DFT results

Formula	Space group	Method	Lattice parameter along the a axis [Å]	Lattice parameter c [Å]
Hg3ZnSTe3	R3m	r2SCAN meta-GGA	8.906	10.89
LuAuAl	P31m, No. 157	r2SCAN meta-GGA	7.129	4.046